Calculated properties

| crystal | space group | system | theory | density of states within about 0.2 eV of the Fermi level [states/eV per atom] |
|---|---|---|---|---|
| trigonal Ta3Cu2Al3(11-20) slab | P3m1, No. 156 | film thickness 6.5 Å | GGA-PBEsol | 0.652 |